Relaxed structures from a DFT study of these cases:
- tricarbonyl(trimethylenemethane)ruthenium adsorbed on a full inhibitor layer of 1,2,4-triazole (bound by triazole → C2H2N3* + ½ H2; 5.4 per nm²) on bare Cu(111)
- the reaction [C2H2N3]* + Ru(tmm)(CO)3 → [C2H2N3]Ru(tmm)(CO)2* + CO (Ru(tmm)(CO)3 = tricarbonyl(trimethylenemethane)ruthenium) at a full inhibitor layer of 1,2,4-triazole (bound by triazole → C2H2N3* + ½ H2; 5.4 per nm²) on bare Cu(111)
- the reaction Ru(tmm)(CO)3 → Ru(tmm)(CO)2* + CO* (Ru(tmm)(CO)3 = tricarbonyl(trimethylenemethane)ruthenium) at a full inhibitor layer of 1,2,4-triazole (bound by triazole → C2H2N3* + ½ H2; 5.4 per nm²) on bare Cu(111)
- the reaction Ru(tmm)(CO)3 → Ru(CO)3* + tmm* (Ru(tmm)(CO)3 = tricarbonyl(trimethylenemethane)ruthenium) at a full inhibitor layer of 1,2,4-triazole (bound by triazole → C2H2N3* + ½ H2; 5.4 per nm²) on bare Cu(111)
- tricarbonyl(trimethylenemethane)ruthenium adsorbed on a full inhibitor layer of 1,2,4-triazole (bound by triazole → C2H2N3* + ½ H2; 5.4 per nm²), less one molecule per cell, on bare Cu(111)
- the reaction [C2H2N3]* + Ru(tmm)(CO)3 → [C2H2N3]Ru(tmm)(CO)2* + CO (Ru(tmm)(CO)3 = tricarbonyl(trimethylenemethane)ruthenium) at a full inhibitor layer of 1,2,4-triazole (bound by triazole → C2H2N3* + ½ H2; 5.4 per nm²), less one molecule per cell, on bare Cu(111)
- the reaction Ru(tmm)(CO)3 → Ru(tmm)(CO)2* + CO* (Ru(tmm)(CO)3 = tricarbonyl(trimethylenemethane)ruthenium) at a full inhibitor layer of 1,2,4-triazole (bound by triazole → C2H2N3* + ½ H2; 5.4 per nm²), less one molecule per cell, on bare Cu(111)

They can include metastable forms and reference structures, such as a clean host or a free molecule. Learned potentials proposed many of the starting structures, and made any amorphous part.

A slab (C23Cu108H22N24O3Ru), relaxed in r2SCAN+rVV10 with the first 54 atoms held:
181
Lattice="13.0813 0 0 -6.5407 11.3288 0 0 0 30" pbc="T T F"
Cu 2.907 0 6
Cu 7.267 0 6
Cu 11.628 0 6
Cu 0.727 1.259 6
Cu 5.087 1.259 6
Cu 9.448 1.259 6
Cu -1.454 2.518 6
Cu 2.907 2.518 6
Cu 7.267 2.518 6
Cu 0.727 3.776 6
Cu 5.087 3.776 6
Cu 9.448 3.776 6
Cu -1.454 5.035 6
Cu 2.907 5.035 6
Cu 7.267 5.035 6
Cu -3.634 6.294 6
Cu 0.727 6.294 6
Cu 5.087 6.294 6
Cu -1.454 7.553 6
Cu 2.907 7.553 6
Cu 7.267 7.553 6
Cu -3.634 8.811 6
Cu 0.727 8.811 6
Cu 5.087 8.811 6
Cu -5.814 10.07 6
Cu -1.453 10.07 6
Cu 2.907 10.07 6
Cu 1.454 0 8.056
Cu 5.814 0 8.056
Cu 10.174 0 8.056
Cu -0.727 1.259 8.056
Cu 3.634 1.259 8.056
Cu 7.994 1.259 8.056
Cu 1.454 2.518 8.056
Cu 5.814 2.518 8.056
Cu 10.174 2.518 8.056
Cu -0.727 3.776 8.056
Cu 3.634 3.776 8.056
Cu 7.994 3.776 8.056
Cu -2.907 5.035 8.056
Cu 1.454 5.035 8.056
Cu 5.814 5.035 8.056
Cu -0.727 6.294 8.056
Cu 3.634 6.294 8.056
Cu 7.994 6.294 8.056
Cu -2.907 7.553 8.056
Cu 1.454 7.553 8.056
Cu 5.814 7.553 8.056
Cu -5.087 8.811 8.056
Cu -0.727 8.811 8.056
Cu 3.634 8.811 8.056
Cu -2.907 10.07 8.056
Cu 1.454 10.07 8.056
Cu 5.814 10.07 8.056
Cu 0.005 0.021 10.075
Cu 2.154 1.258 10.137
Cu 6.53 1.253 10.068
Cu 10.888 1.278 10.1
Cu 4.343 2.527 10.094
Cu 8.711 2.504 10.148
Cu 2.17 3.748 10.109
Cu 6.532 3.728 10.139
Cu -0.016 5.021 10.126
Cu 4.387 5.029 10.129
Cu 8.734 5.016 10.099
Cu -2.199 6.255 10.118
Cu 2.17 6.286 10.104
Cu 6.529 6.266 10.086
Cu -4.352 7.537 10.114
Cu -0.012 7.522 10.087
Cu -2.203 8.814 10.116
Cu 2.16 8.772 10.104
Cu 6.516 8.791 10.06
Cu -4.372 10.047 10.056
Cu -0.025 10.027 10.14
Cu 4.356 10.049 10.076
Cu -2.186 11.293 10.088
Cu 2.169 11.321 10.059
Cu -0.003 2.513 10.184
Cu 10.891 3.758 10.192
Cu 4.352 7.527 10.155
Cu 5.043 1.214 12.029
Cu 7.236 7.546 12.046
Cu -1.497 7.562 12.048
Cu 2.883 10.041 12.035
Cu 7.243 10.06 12.023
Cu 0.684 11.292 12.05
Cu 5.1 11.319 12.034
Cu 9.511 1.172 12.129
Cu 2.944 5.037 12.055
Cu 7.273 5.004 12.062
Cu 0.72 6.307 12.142
Cu 5.074 8.909 12.139
Cu -3.656 11.286 12.062
Cu 2.893 2.448 12.171
Cu 7.196 2.453 12.204
Cu 11.617 2.516 12.231
Cu 9.384 3.713 12.207
Cu 0.797 3.795 12.167
Cu 5.118 3.797 12.203
Cu -1.514 5.075 12.21
Cu 9.409 6.358 12.185
Cu 2.973 7.518 12.192
Cu -3.722 8.819 12.156
Cu 0.664 8.803 12.172
Cu 0.75 1.175 12.292
Cu 5.147 6.255 12.254
Cu -1.45 10.078 12.286
N 8.771 0.861 13.926
N 7.503 1.41 13.923
N 0.963 7.957 13.931
N 3.594 2.519 14.003
N 8.952 4.412 14.024
N 0.507 4.603 13.953
N 9.151 5.774 14.049
N 2.302 7.63 14.041
N 5.319 8.391 13.988
N -3.451 9.471 13.983
N -1.088 1.978 14.11
N 4.643 3.407 14.088
N -0.808 5.011 14.057
N 5.537 7.038 14.08
N 0.063 1.23 14.228
N -2.15 9.876 14.185
C 8.805 0.036 14.977
C 6.891 0.879 14.989
C 3.415 2.046 15.235
C 0.918 4.384 15.211
C 0.471 7.876 15.176
C 5.562 8.889 15.195
C -4.054 9.554 15.171
H 3.134 10.771 15.216
H 5.882 1.138 15.263
C 11.406 1.947 15.292
C 8.588 4.082 15.267
C 8.899 6.152 15.302
C 5.914 6.835 15.348
C 2.499 7.386 15.336
H -5.087 9.273 15.316
C 5 3.406 15.372
H 1.921 4.062 15.444
C -1.076 5.002 15.362
H -0.566 8.073 15.397
H 5.459 9.941 15.415
C 0.087 0.798 15.485
H 2.653 1.324 15.473
H 10.486 2.461 15.504
C -2.073 10.155 15.491
H 8.337 3.074 15.554
H -4.099 7.174 15.633
N 7.663 0.03 15.673
H 6.179 5.87 15.739
H 3.457 7.101 15.741
H 5.834 3.973 15.752
H -2.033 5.28 15.77
H 0.867 0.183 15.904
H -1.155 10.453 15.974
N 4.261 2.579 16.123
N -0.035 4.611 16.111
N 8.553 5.129 16.096
N 1.39 7.533 16.072
N 5.941 7.957 16.077
N -3.234 9.97 16.139
N 12.093 1.215 16.185
O 3.556 9.357 17.601
H 2.508 1.071 17.688
H 1.951 2.845 17.744
C 4.055 10.377 17.729
C 9.786 1.831 17.95
O 8.825 2.451 17.924
C 1.755 1.802 17.959
Ru 11.361 0.755 18.224
H -5.727 10.611 18.324
H -0.406 3.318 18.589
C 0.663 1.428 18.679
C 0.269 0.033 18.894
C -0.418 2.338 19.061
H 6.692 11.054 19.931
C 10.842 0.451 19.983
H -0.633 2.392 20.126
O 10.543 0.274 21.071

A slab (C23Cu108H22N24O3Ru), relaxed in r2SCAN+rVV10 with the first 54 atoms held:
181
Lattice="13.0813 0 0 -6.5407 11.3288 0 0 0 30" pbc="T T F"
Cu 2.907 0 6
Cu 7.267 0 6
Cu 11.628 0 6
Cu 0.727 1.259 6
Cu 5.087 1.259 6
Cu 9.448 1.259 6
Cu -1.454 2.518 6
Cu 2.907 2.518 6
Cu 7.267 2.518 6
Cu 0.727 3.776 6
Cu 5.087 3.776 6
Cu 9.448 3.776 6
Cu -1.454 5.035 6
Cu 2.907 5.035 6
Cu 7.267 5.035 6
Cu -3.634 6.294 6
Cu 0.727 6.294 6
Cu 5.087 6.294 6
Cu -1.454 7.553 6
Cu 2.907 7.553 6
Cu 7.267 7.553 6
Cu -3.634 8.811 6
Cu 0.727 8.811 6
Cu 5.087 8.811 6
Cu -5.814 10.07 6
Cu -1.453 10.07 6
Cu 2.907 10.07 6
Cu 1.454 0 8.056
Cu 5.814 0 8.056
Cu 10.174 0 8.056
Cu -0.727 1.259 8.056
Cu 3.634 1.259 8.056
Cu 7.994 1.259 8.056
Cu 1.454 2.518 8.056
Cu 5.814 2.518 8.056
Cu 10.174 2.518 8.056
Cu -0.727 3.776 8.056
Cu 3.634 3.776 8.056
Cu 7.994 3.776 8.056
Cu -2.907 5.035 8.056
Cu 1.454 5.035 8.056
Cu 5.814 5.035 8.056
Cu -0.727 6.294 8.056
Cu 3.634 6.294 8.056
Cu 7.994 6.294 8.056
Cu -2.907 7.553 8.056
Cu 1.454 7.553 8.056
Cu 5.814 7.553 8.056
Cu -5.087 8.811 8.056
Cu -0.727 8.811 8.056
Cu 3.634 8.811 8.056
Cu -2.907 10.07 8.056
Cu 1.454 10.07 8.056
Cu 5.814 10.07 8.056
Cu 13.069 0.01 10.084
Cu 2.144 1.237 10.105
Cu 6.511 1.223 10.099
Cu 10.891 1.262 10.081
Cu 4.367 2.501 10.091
Cu 8.714 2.517 10.073
Cu 2.156 3.762 10.078
Cu 6.518 3.766 10.07
Cu -0.019 5.02 10.14
Cu 4.371 5.035 10.113
Cu 8.739 5.025 10.1
Cu -2.194 6.242 10.133
Cu 2.161 6.29 10.096
Cu 6.533 6.278 10.08
Cu -4.337 7.54 10.132
Cu -0.012 7.537 10.077
Cu 4.362 7.534 10.135
Cu -2.198 8.819 10.107
Cu 2.177 8.787 10.142
Cu 6.517 8.801 10.064
Cu -4.362 10.043 10.072
Cu 4.332 10.047 10.123
Cu -2.165 11.314 10.136
Cu 2.158 11.29 10.081
Cu -0.017 2.502 10.186
Cu 10.896 3.747 10.201
Cu -0.006 10.037 10.166
Cu 9.404 1.24 12.031
Cu 2.896 2.489 12.049
Cu 7.224 2.503 12.027
Cu 7.27 5.008 12.046
Cu -1.514 7.539 12.039
Cu 7.253 7.547 12.045
Cu 7.245 10.071 12.035
Cu 7.208 0.042 12.144
Cu 11.606 0.009 12.06
Cu 5.095 3.8 12.138
Cu 2.922 5.01 12.051
Cu 0.666 6.289 12.132
Cu 3.013 7.482 12.147
Cu -3.653 11.306 12.068
Cu 5.022 1.22 12.224
Cu 9.365 3.691 12.195
Cu 0.805 3.761 12.169
Cu 5.152 6.243 12.215
Cu 9.414 6.342 12.227
Cu 0.689 8.749 12.176
Cu -3.729 8.832 12.2
Cu 5.111 8.885 12.161
Cu -1.432 10.032 12.221
Cu 2.91 10.045 12.183
Cu 0.793 1.193 12.27
Cu 11.564 2.459 12.262
Cu -1.518 5.027 12.252
N 0.973 7.516 13.834
N 7.853 0.047 13.995
N 4.928 3.299 14.014
N 0.426 4.252 14.011
N 8.896 4.345 14
N 5.559 6.952 14.049
N 2.339 7.349 13.989
N 5.386 8.317 14.013
N 2.365 10.492 14.029
N 11.904 1.619 14.086
N 4.796 1.93 14.083
N -0.861 4.734 14.107
N 9.143 5.697 14.09
N -3.303 9.364 14.057
N -1.966 9.687 14.111
N 0.095 1.095 14.165
C 0.463 7.422 15.079
C 4.42 3.772 15.151
C 8.565 3.953 15.235
C 5.79 8.764 15.2
C 7.625 0.389 15.265
C 11.373 1.476 15.291
C 4.215 1.693 15.264
C 0.801 3.944 15.256
C 6.063 6.692 15.261
C 2.53 7.176 15.29
H -0.596 7.49 15.272
C -3.725 9.352 15.323
C 2.676 10.359 15.314
C 0.249 0.684 15.416
C -1.156 4.674 15.407
H 4.349 4.826 15.361
C 8.952 6.005 15.373
C -1.683 9.817 15.408
H 6.835 1.068 15.547
H 10.373 1.794 15.534
H 8.305 2.932 15.469
H 1.77 3.529 15.49
H 5.764 9.811 15.462
H 3.975 0.701 15.61
H 6.322 5.699 15.589
H -4.745 9.119 15.595
H 3.459 9.701 15.642
H 3.507 7.039 15.729
H 1.161 0.256 15.801
H -2.101 4.987 15.816
H -3.999 7.001 15.762
H -0.695 10.052 15.773
N 3.983 2.81 15.964
N 1.391 7.22 16.003
N 6.215 7.789 16.012
N 8.596 4.951 16.12
N 1.909 11.104 16.121
N 12.224 0.901 16.162
N -0.156 4.189 16.153
N -2.749 9.62 16.198
H 2.73 0.45 17.559
H 2.343 2.267 17.611
C 2.068 1.254 17.864
O 9.222 2.338 18.011
O 3.869 9.043 17.962
C 4.313 10.096 17.957
C 10.137 1.655 18.056
Ru 11.656 0.488 18.31
H -5.551 10.154 18.348
H 0.08 2.952 18.585
C 0.993 0.979 18.657
C -6.018 10.951 18.924
C 0.019 1.985 19.078
H -6.127 10.671 19.969
C 11.188 0.286 20.09
H -0.146 2.069 20.15
O 10.916 0.166 21.194

A slab (C16Cu108H16N24), relaxed in r2SCAN+rVV10 with the first 54 atoms held:
164
Lattice="13.0813 0 0 -6.5407 11.3288 0 0 0 25" pbc="T T F"
Cu 2.907 0 6
Cu 7.267 0 6
Cu 11.628 0 6
Cu 0.727 1.259 6
Cu 5.087 1.259 6
Cu 9.448 1.259 6
Cu -1.454 2.518 6
Cu 2.907 2.518 6
Cu 7.267 2.518 6
Cu 0.727 3.776 6
Cu 5.087 3.776 6
Cu 9.448 3.776 6
Cu -1.454 5.035 6
Cu 2.907 5.035 6
Cu 7.267 5.035 6
Cu -3.634 6.294 6
Cu 0.727 6.294 6
Cu 5.087 6.294 6
Cu -1.454 7.553 6
Cu 2.907 7.553 6
Cu 7.267 7.553 6
Cu -3.634 8.811 6
Cu 0.727 8.811 6
Cu 5.087 8.811 6
Cu -5.814 10.07 6
Cu -1.453 10.07 6
Cu 2.907 10.07 6
Cu 1.454 0 8.056
Cu 5.814 0 8.056
Cu 10.174 0 8.056
Cu -0.727 1.259 8.056
Cu 3.634 1.259 8.056
Cu 7.994 1.259 8.056
Cu 1.454 2.518 8.056
Cu 5.814 2.518 8.056
Cu 10.174 2.518 8.056
Cu -0.727 3.776 8.056
Cu 3.634 3.776 8.056
Cu 7.994 3.776 8.056
Cu -2.907 5.035 8.056
Cu 1.454 5.035 8.056
Cu 5.814 5.035 8.056
Cu -0.727 6.294 8.056
Cu 3.634 6.294 8.056
Cu 7.994 6.294 8.056
Cu -2.907 7.553 8.056
Cu 1.454 7.553 8.056
Cu 5.814 7.553 8.056
Cu -5.087 8.811 8.056
Cu -0.727 8.811 8.056
Cu 3.634 8.811 8.056
Cu -2.907 10.07 8.056
Cu 1.454 10.07 8.056
Cu 5.814 10.07 8.056
Cu 13.058 0.009 10.082
Cu 2.159 1.239 10.084
Cu 6.518 1.215 10.105
Cu 10.889 1.257 10.08
Cu 4.375 2.5 10.09
Cu 8.711 2.511 10.071
Cu 2.155 3.763 10.082
Cu 6.513 3.764 10.083
Cu -0.019 5.022 10.138
Cu 4.371 5.028 10.122
Cu 8.732 5.024 10.1
Cu -2.203 6.248 10.129
Cu 2.161 6.291 10.099
Cu 6.532 6.279 10.078
Cu -4.344 7.539 10.134
Cu -0.014 7.536 10.079
Cu 4.362 7.537 10.136
Cu -2.201 8.818 10.105
Cu 6.514 8.803 10.069
Cu -4.367 10.044 10.071
Cu -2.158 11.308 10.126
Cu 2.162 11.281 10.09
Cu -0.016 2.51 10.156
Cu 10.89 3.75 10.175
Cu 2.182 8.791 10.153
Cu -0.005 10.032 10.168
Cu 4.336 10.057 10.16
Cu 9.393 1.232 12.034
Cu 2.915 2.497 12.041
Cu 7.219 2.496 12.037
Cu 7.257 5.004 12.05
Cu -1.527 7.535 12.041
Cu 7.246 10.077 12.035
Cu 11.591 0.036 12.117
Cu 2.915 5.012 12.057
Cu 0.655 6.281 12.138
Cu 3.014 7.487 12.148
Cu 7.24 7.551 12.051
Cu -3.631 11.296 12.053
Cu 7.221 0.02 12.158
Cu 0.836 1.208 12.168
Cu 5.04 1.209 12.209
Cu 11.563 2.488 12.215
Cu 9.362 3.683 12.174
Cu 0.803 3.76 12.174
Cu 5.09 3.789 12.19
Cu -1.539 5.036 12.22
Cu 5.141 6.234 12.201
Cu 9.387 6.335 12.24
Cu 0.691 8.739 12.182
Cu -3.736 8.827 12.194
Cu 5.118 8.893 12.187
Cu -1.428 10.02 12.221
Cu 2.911 10.035 12.241
N 0.967 7.469 13.828
N 11.916 1.472 13.926
N 7.83 0.001 14.012
N 0.151 1.058 13.991
N 0.353 4.207 14.01
N 8.908 4.286 13.984
N 5.523 6.914 14.029
N 2.337 7.337 13.984
N 5.408 8.286 14.03
N 4.701 1.86 14.06
N 4.804 3.236 14.066
N -0.921 4.733 14.062
N 9.046 5.653 14.085
N -3.301 9.328 14.05
N -1.962 9.649 14.102
N 2.367 10.478 14.112
C 0.461 7.393 15.077
C 0.347 0.677 15.249
C 11.432 1.305 15.168
C 4.03 1.55 15.176
C 4.191 3.635 15.182
C 8.579 3.861 15.208
C 7.557 0.397 15.257
C 0.688 3.936 15.275
C 5.931 6.589 15.259
C 2.534 7.203 15.288
H -0.598 7.438 15.272
C 5.749 8.676 15.26
C -3.71 9.272 15.32
H 10.419 1.56 15.436
H 8.41 2.819 15.433
C -1.243 4.736 15.358
H 4.082 4.675 15.447
C 8.794 5.937 15.365
C -1.668 9.736 15.402
C 2.647 10.42 15.415
H 3.8 0.536 15.459
H 6.74 1.065 15.483
H 1.299 0.315 15.607
H 1.632 3.492 15.553
H 6.128 5.573 15.562
H -4.731 9.048 15.594
H 5.748 9.713 15.566
H -2.179 5.108 15.734
H 3.513 7.095 15.728
H 8.834 6.935 15.764
H 3.449 9.823 15.815
H -0.679 9.966 15.766
N 3.709 2.621 15.907
N 12.332 0.806 16.012
N 1.396 7.238 16.002
N -0.277 4.25 16.139
N 8.502 4.853 16.096
N 6.077 7.652 16.058
N -2.726 9.511 16.193
N 1.835 11.18 16.162

A slab (C23Cu108H22N24O3Ru, net moment 0.7 μB), relaxed in r2SCAN+rVV10 with the first 54 atoms held:
181
Lattice="13.0813 0 0 -6.5407 11.3288 0 0 0 30" pbc="T T F"
Cu 2.907 0 6
Cu 7.267 0 6
Cu 11.628 0 6
Cu 0.727 1.259 6
Cu 5.087 1.259 6
Cu 9.448 1.259 6
Cu -1.454 2.518 6
Cu 2.907 2.518 6
Cu 7.267 2.518 6
Cu 0.727 3.776 6
Cu 5.087 3.776 6
Cu 9.448 3.776 6
Cu -1.454 5.035 6
Cu 2.907 5.035 6
Cu 7.267 5.035 6
Cu -3.634 6.294 6
Cu 0.727 6.294 6
Cu 5.087 6.294 6
Cu -1.454 7.553 6
Cu 2.907 7.553 6
Cu 7.267 7.553 6
Cu -3.634 8.811 6
Cu 0.727 8.811 6
Cu 5.087 8.811 6
Cu -5.814 10.07 6
Cu -1.453 10.07 6
Cu 2.907 10.07 6
Cu 1.454 0 8.056
Cu 5.814 0 8.056
Cu 10.174 0 8.056
Cu -0.727 1.259 8.056
Cu 3.634 1.259 8.056
Cu 7.994 1.259 8.056
Cu 1.454 2.518 8.056
Cu 5.814 2.518 8.056
Cu 10.174 2.518 8.056
Cu -0.727 3.776 8.056
Cu 3.634 3.776 8.056
Cu 7.994 3.776 8.056
Cu -2.907 5.035 8.056
Cu 1.454 5.035 8.056
Cu 5.814 5.035 8.056
Cu -0.727 6.294 8.056
Cu 3.634 6.294 8.056
Cu 7.994 6.294 8.056
Cu -2.907 7.553 8.056
Cu 1.454 7.553 8.056
Cu 5.814 7.553 8.056
Cu -5.087 8.811 8.056
Cu -0.727 8.811 8.056
Cu 3.634 8.811 8.056
Cu -2.907 10.07 8.056
Cu 1.454 10.07 8.056
Cu 5.814 10.07 8.056
Cu 13.073 0.011 10.082
Cu 2.142 1.239 10.105
Cu 6.511 1.222 10.103
Cu 10.893 1.265 10.079
Cu 4.367 2.501 10.094
Cu 8.713 2.518 10.073
Cu 2.156 3.763 10.076
Cu 6.517 3.765 10.071
Cu -0.02 5.024 10.138
Cu 4.373 5.033 10.116
Cu 8.739 5.025 10.1
Cu -2.195 6.244 10.131
Cu 2.161 6.29 10.096
Cu 6.533 6.278 10.08
Cu -4.336 7.541 10.131
Cu -0.012 7.537 10.077
Cu 4.363 7.533 10.133
Cu -2.198 8.821 10.107
Cu 2.177 8.788 10.141
Cu 6.518 8.802 10.06
Cu -4.361 10.042 10.073
Cu 4.33 10.045 10.115
Cu -2.166 11.315 10.137
Cu 2.155 11.291 10.083
Cu -0.017 2.503 10.189
Cu 10.897 3.749 10.2
Cu -0.007 10.038 10.168
Cu 11.612 0.005 12.044
Cu 9.412 1.241 12.028
Cu 2.888 2.489 12.049
Cu 7.227 2.501 12.028
Cu 2.923 5.009 12.049
Cu 7.269 5.008 12.043
Cu -1.514 7.542 12.037
Cu 7.254 7.548 12.04
Cu 7.246 10.074 12.033
Cu 5.095 3.797 12.147
Cu 0.671 6.295 12.137
Cu 3.014 7.483 12.142
Cu -3.659 11.311 12.067
Cu 7.207 0.039 12.155
Cu 5.02 1.221 12.226
Cu 9.366 3.692 12.195
Cu 0.799 3.767 12.163
Cu -1.523 5.034 12.246
Cu 5.153 6.241 12.221
Cu 9.41 6.344 12.229
Cu -3.729 8.835 12.204
Cu 0.689 8.751 12.173
Cu 5.113 8.883 12.153
Cu -1.438 10.033 12.225
Cu 2.913 10.049 12.181
Cu 0.78 1.194 12.29
Cu 11.568 2.46 12.265
N 0.989 7.538 13.845
N 7.837 0.009 14.015
N 4.944 3.293 14.032
N 0.433 4.315 13.994
N 8.907 4.345 14.005
N 2.355 7.374 13.99
N 5.404 8.321 14.004
N 2.383 10.5 14.033
N 11.923 1.728 14.132
N 4.803 1.925 14.091
N -0.852 4.792 14.109
N 9.151 5.696 14.099
N 5.554 6.955 14.066
N -3.299 9.347 14.07
N -1.967 9.684 14.122
N 0.088 1.152 14.213
C 0.492 7.484 15.096
C 4.444 3.761 15.173
C 8.572 3.95 15.237
C 0.838 4.033 15.233
C 5.833 8.786 15.174
C 7.653 0.392 15.28
C 11.389 1.631 15.338
C 4.222 1.684 15.269
C 6.07 6.712 15.275
C 2.56 7.241 15.294
H -0.564 7.559 15.296
C -3.728 9.356 15.332
C 2.76 10.43 15.304
H 1.816 3.627 15.445
C -1.119 4.757 15.415
H 4.38 4.814 15.391
C 8.956 6.002 15.381
C -1.691 9.841 15.417
H 5.837 9.841 15.404
C 0.231 0.757 15.471
H 8.303 2.929 15.464
H 3.975 0.689 15.605
H 6.852 1.054 15.573
H 10.406 2 15.576
H 6.321 5.722 15.62
H -4.745 9.114 15.605
H 3.584 9.815 15.616
H 3.541 7.112 15.725
H 1.118 0.274 15.846
H -2.057 5.074 15.836
H -3.998 6.997 15.771
H -0.706 10.093 15.778
N 3.999 2.795 15.981
N 1.429 7.309 16.018
N 6.252 7.823 16.003
N -0.099 4.289 16.149
N 8.6 4.945 16.127
N 2 11.173 16.12
N 12.217 1.033 16.218
N -2.758 9.652 16.208
H 2.566 1.061 17.549
H 1.927 2.802 17.562
C 1.817 1.774 17.868
O 9.099 2.319 18.043
O 4.024 9.142 17.957
C 4.434 10.207 17.979
C 10.044 1.682 18.067
Ru 11.649 0.647 18.351
H -5.361 10.597 18.557
H -0.212 3.287 18.694
C 0.824 1.393 18.758
C 0.587 0.007 19.09
C -0.201 2.319 19.186
C 11.129 0.396 20.115
H -6.104 11.076 20.133
H -0.442 2.355 20.244
O 10.808 0.252 21.202

A slab (C23Cu108H22N24O3Ru), relaxed in r2SCAN+rVV10 with the first 54 atoms held:
181
Lattice="13.0813 0 0 -6.5407 11.3288 0 0 0 30" pbc="T T F"
Cu 2.907 0 6
Cu 7.267 0 6
Cu 11.628 0 6
Cu 0.727 1.259 6
Cu 5.087 1.259 6
Cu 9.448 1.259 6
Cu -1.454 2.518 6
Cu 2.907 2.518 6
Cu 7.267 2.518 6
Cu 0.727 3.776 6
Cu 5.087 3.776 6
Cu 9.448 3.776 6
Cu -1.454 5.035 6
Cu 2.907 5.035 6
Cu 7.267 5.035 6
Cu -3.634 6.294 6
Cu 0.727 6.294 6
Cu 5.087 6.294 6
Cu -1.454 7.553 6
Cu 2.907 7.553 6
Cu 7.267 7.553 6
Cu -3.634 8.811 6
Cu 0.727 8.811 6
Cu 5.087 8.811 6
Cu -5.814 10.07 6
Cu -1.453 10.07 6
Cu 2.907 10.07 6
Cu 1.454 0 8.056
Cu 5.814 0 8.056
Cu 10.174 0 8.056
Cu -0.727 1.259 8.056
Cu 3.634 1.259 8.056
Cu 7.994 1.259 8.056
Cu 1.454 2.518 8.056
Cu 5.814 2.518 8.056
Cu 10.174 2.518 8.056
Cu -0.727 3.776 8.056
Cu 3.634 3.776 8.056
Cu 7.994 3.776 8.056
Cu -2.907 5.035 8.056
Cu 1.454 5.035 8.056
Cu 5.814 5.035 8.056
Cu -0.727 6.294 8.056
Cu 3.634 6.294 8.056
Cu 7.994 6.294 8.056
Cu -2.907 7.553 8.056
Cu 1.454 7.553 8.056
Cu 5.814 7.553 8.056
Cu -5.087 8.811 8.056
Cu -0.727 8.811 8.056
Cu 3.634 8.811 8.056
Cu -2.907 10.07 8.056
Cu 1.454 10.07 8.056
Cu 5.814 10.07 8.056
Cu 6.536 1.246 10.049
Cu 2.187 1.273 10.067
Cu -0.017 2.491 10.088
Cu 4.344 2.54 10.099
Cu 8.726 2.477 10.127
Cu 10.898 3.748 10.132
Cu 2.179 3.756 10.079
Cu 6.534 3.766 10.146
Cu -0.029 5.034 10.081
Cu 4.379 5.032 10.111
Cu 8.716 4.989 10.1
Cu -2.225 6.28 10.119
Cu 2.164 6.289 10.084
Cu 6.528 6.284 10.13
Cu -0.027 7.531 10.142
Cu 4.366 7.545 10.1
Cu 8.698 7.53 10.136
Cu 2.15 8.805 10.096
Cu 6.543 8.817 10.073
Cu -4.345 10.024 10.07
Cu -0.02 10.054 10.134
Cu 4.351 10.064 10.15
Cu -2.184 11.284 10.081
Cu 2.182 11.303 10.137
Cu 6.506 11.32 10.09
Cu 10.885 1.236 10.17
Cu -2.173 8.772 10.17
Cu 5.025 1.254 12.004
Cu 0.732 3.77 12.042
Cu 2.911 0.013 12.056
Cu 7.197 0.005 12.103
Cu 0.752 1.258 12.109
Cu 7.208 2.505 12.107
Cu 9.487 3.655 12.148
Cu -1.497 5.021 12.125
Cu 2.906 5.007 12.051
Cu 0.843 6.239 12.129
Cu 2.92 7.54 12.075
Cu 7.221 7.615 12.139
Cu 5.136 8.829 12.112
Cu -5.763 10.12 12.087
Cu 9.509 1.168 12.224
Cu -1.379 2.538 12.179
Cu 2.856 2.519 12.227
Cu 5.105 3.78 12.198
Cu 7.244 5.049 12.154
Cu 5.004 6.24 12.205
Cu 9.339 6.264 12.157
Cu -1.521 7.458 12.225
Cu -3.677 8.75 12.187
Cu 0.608 8.783 12.151
Cu 2.938 10.005 12.164
Cu -1.49 10.106 12.227
Cu 5.123 11.267 12.272
C 1.599 0.075 13.499
N 7.338 1.415 13.757
N 6.118 7.977 13.846
N 8.433 5.357 13.877
N -1.124 6.312 13.932
N 2.504 9.292 13.942
N 8.651 1.091 14.046
N 11.865 1.978 14.036
N 9.16 4.186 14.017
N 0.218 5.979 13.954
N 1.163 8.976 14.019
N 3.341 2.948 14.102
N 4.564 3.583 14.077
N 5.266 6.914 14.086
N -3.114 8.928 14.076
N -2.033 9.78 14.116
N 11.732 0.615 14.178
O 1.637 0.038 14.669
C 6.657 1.25 14.905
H 5.595 1.425 14.973
C 6.336 8.546 15.046
C 8.06 5.685 15.129
C 0.502 5.664 15.212
C -1.536 6.162 15.205
C 2.974 9.148 15.181
H 6.973 9.408 15.167
C 8.644 0.754 15.331
C -0.957 2.457 15.255
C 9.169 3.921 15.317
C -3.489 8.75 15.333
C 0.947 8.661 15.296
C 3.024 2.822 15.394
C 4.893 3.779 15.355
H 7.462 6.548 15.355
C 5.03 6.94 15.394
H 3.996 9.353 15.436
C -1.834 10.062 15.398
C 11.924 0.39 15.481
H -0.817 3.507 15.457
H 1.489 5.363 15.531
H -2.552 6.343 15.515
H -4.307 8.129 15.645
H 2.114 2.352 15.738
H 9.677 3.073 15.742
H 5.831 4.222 15.656
H -0.015 8.353 15.672
H -1.039 10.681 15.779
H 9.53 0.458 15.867
N 7.428 0.841 15.901
H 4.371 6.245 15.891
H 5.354 10.74 15.93
N 8.496 4.831 16.044
N -0.564 5.767 16.024
N 5.692 7.928 16.031
N 2.047 8.755 16.052
N 12.156 1.502 16.186
N 3.964 3.328 16.204
N -2.722 9.439 16.191
H 8.413 7.332 17.772
O 1.764 0.879 18.031
C -4.134 11.255 18.091
H -2.294 6.936 18.282
Ru -3.071 9.704 18.282
C -4.677 8.134 18.505
C -1.504 10.674 18.702
H 7.424 8.512 18.768
C -2.361 7.699 19.051
O -0.575 11.245 19.063
C -3.646 8.127 19.495
H -1.519 7.765 19.729
C -3.63 9.281 20.351
H -4.577 9.712 20.652
H -2.82 9.389 21.061
